First-principles data

Formula & Space group & Theory & Result \\
\hline
YPd7Bi2 & I4/mmm & r2SCAN & N_4d(E_F) of Y in states/(eV·Y atom) 0.33; N_4d(E_F) of Pd in states/(eV·Pd atom) 0.12; N_6s(E_F) of Bi in states/(eV·Bi atom) 0.041; N_6p(E_F) of Bi in states/(eV·Bi atom) 0.38 \\
TiNb3N4 & Pm-3m & r2SCAN & N_3d(E_F) of Ti in states/(eV·Ti atom) 0.83; N_4d(E_F) of Nb in states/(eV·Nb atom) 0.72; N_2p(E_F) of N in states/(eV·N atom) 0.14 \\
Ba6Mg15In8 & Fm-3m & r2SCAN & N_5d(E_F) of Ba in states/(eV·Ba atom) 0.76; N_5s(E_F) of In in states/(eV·In atom) 0.054; N_5p(E_F) of In in states/(eV·In atom) 0.64 \\
MgHf2Nb3N6 & C2/m & r2SCAN & N_5d(E_F) of Hf in states/(eV·Hf atom) 0.16; N_4d(E_F) of Nb in states/(eV·Nb atom) 0.90; N_2p(E_F) of N in states/(eV·N atom) 0.13 \\
Ta6W5Cr & Immm & r2SCAN & N_5d(E_F) of Ta in states/(eV·Ta atom) 0.39; N_5d(E_F) of W in states/(eV·W atom) 0.51; N_3d(E_F) of Cr in states/(eV·Cr atom) 0.71 \\
Ag4Sn2Se5 & R-3m & r²SCAN+rVV10 & N_4d(E_F) of Ag in states/(eV·Ag atom) 0.25; N_5s(E_F) of Sn in states/(eV·Sn atom) 0.27; N_5p(E_F) of Sn in states/(eV·Sn atom) 0.071; N_4p(E_F) of Se in states/(eV·Se atom) 0.70 \\
AgV6O15 & P-1 & r²SCAN+U & N_4d(E_F) of Ag in states/(eV·Ag atom) 0.005; N_3d(E_F) of V in states/(eV·V atom) 0.28; N_2p(E_F) of O in states/(eV·O atom) 0.018 \\
Cr3GeN & Cmcm & r2SCAN & N_3d(E_F) of Cr in states/(eV·Cr atom) 0.79; N_4s(E_F) of Ge in states/(eV·Ge atom) 0.041; N_4p(E_F) of Ge in states/(eV·Ge atom) 0.33; N_2p(E_F) of N in states/(eV·N atom) 0.13 \\
Zr4N & Pm-3m & r2SCAN & N_4d(E_F) of Zr in states/(eV·Zr atom) 0.84; N_2p(E_F) of N in states/(eV·N atom) 0.044 \\
La4Al2S & C2/m & r2SCAN & N_5d(E_F) of La in states/(eV·La atom) 0.86; N_4f(E_F) of La in states/(eV·La atom) 0.080; N_3p(E_F) of Al in states/(eV·Al atom) 0.51; N_3p(E_F) of S in states/(eV·S atom) 0.043 \\
LaIr2P & P6222 & r2SCAN & N_5d(E_F) of La in states/(eV·La atom) 0.24; N_4f(E_F) of La in states/(eV·La atom) 0.041; N_5d(E_F) of Ir in states/(eV·Ir atom) 0.19; N_3p(E_F) of P in states/(eV·P atom) 0.15 \\
Y4Nb2In3C3 & C2/c & r2SCAN & N_4d(E_F) of Y in states/(eV·Y atom) 0.47; N_4d(E_F) of Nb in states/(eV·Nb atom) 0.68; N_5s(E_F) of In in states/(eV·In atom) 0.042; N_5p(E_F) of In in states/(eV·In atom) 0.25; N_2p(E_F) of C in states/(eV·C atom) 0.12 \\
Sc6Rh5Pd & Immm & r2SCAN & N_3d(E_F) of Sc in states/(eV·Sc atom) 0.36; N_4d(E_F) of Rh in states/(eV·Rh atom) 0.38; N_4d(E_F) of Pd in states/(eV·Pd atom) 0.32 \\
Sr3Pd & Cmcm & r²SCAN+rVV10 & N_4d(E_F) of Sr in states/(eV·Sr atom) 0.44; N_4d(E_F) of Pd in states/(eV·Pd atom) 0.055 \\
InSn3 & I4/mmm & r2SCAN & N_5s(E_F) of In in states/(eV·In atom) 0.12; N_5p(E_F) of In in states/(eV·In atom) 0.21; N_5s(E_F) of Sn in states/(eV·Sn atom) 0.070; N_5p(E_F) of Sn in states/(eV·Sn atom) 0.36 \\
Y4PtGa12 & Im-3m & r2SCAN & N_4d(E_F) of Y in states/(eV·Y atom) 0.23; N_5d(E_F) of Pt in states/(eV·Pt atom) 0.085; N_4s(E_F) of Ga in states/(eV·Ga atom) 0.049; N_4p(E_F) of Ga in states/(eV·Ga atom) 0.13 \\
Pt2AuIn & I4/mmm & r2SCAN & N_5d(E_F) of Pt in states/(eV·Pt atom) 0.25; N_5d(E_F) of Au in states/(eV·Au atom) 0.10; N_5s(E_F) of In in states/(eV·In atom) 0.058; N_5p(E_F) of In in states/(eV·In atom) 0.22 \\
Pr5Co19B6 & P6/mmm & r2SCAN & N_5d(E_F) of Pr in states/(eV·Pr atom) 0.29; N_3d(E_F) of Co in states/(eV·Co atom) 0.63; N_2p(E_F) of B in states/(eV·B atom) 0.16 \\
La2Pd4BiAs3 & P-4m2 & r2SCAN & N_5d(E_F) of La in states/(eV·La atom) 0.61; N_4f(E_F) of La in states/(eV·La atom) 0.13; N_4d(E_F) of Pd in states/(eV·Pd atom) 0.41; N_6s(E_F) of Bi in states/(eV·Bi atom) 0.064; N_6p(E_F) of Bi in states/(eV·Bi atom) 0.51; N_4s(E_F) of As in states/(eV·As atom) 0.048 \\
Pd4SbAs & Cmc21 & r2SCAN & N_4d(E_F) of Pd in states/(eV·Pd atom) 0.18; N_5s(E_F) of Sb in states/(eV·Sb atom) 0.057; N_5p(E_F) of Sb in states/(eV·Sb atom) 0.29; N_4s(E_F) of As in states/(eV·As atom) 0.060; N_4p(E_F) of As in states/(eV·As atom) 0.31 \\
Sc2VAl3 & R-3m & r2SCAN & N_3d(E_F) of Sc in states/(eV·Sc atom) 0.79; N_3d(E_F) of V in states/(eV·V atom) 0.67; N_3p(E_F) of Al in states/(eV·Al atom) 0.19 \\
Hf2Ta4Ge3C3 & C2/c & r2SCAN & N_5d(E_F) of Hf in states/(eV·Hf atom) 0.60; N_5d(E_F) of Ta in states/(eV·Ta atom) 0.72; N_4s(E_F) of Ge in states/(eV·Ge atom) 0.026; N_4p(E_F) of Ge in states/(eV·Ge atom) 0.30; N_2p(E_F) of C in states/(eV·C atom) 0.076 \\
Mg3Hf5 & Pmm2 & r2SCAN & N_5d(E_F) of Hf in states/(eV·Hf atom) 0.84 \\
Ba2Sr3In5Sn & P-6m2 & r2SCAN & N_5d(E_F) of Ba in states/(eV·Ba atom) 0.20; N_4d(E_F) of Sr in states/(eV·Sr atom) 0.31; N_5s(E_F) of In in states/(eV·In atom) 0.019; N_5p(E_F) of In in states/(eV·In atom) 0.29; N_5s(E_F) of Sn in states/(eV·Sn atom) 0.008; N_5p(E_F) of Sn in states/(eV·Sn atom) 0.31 \\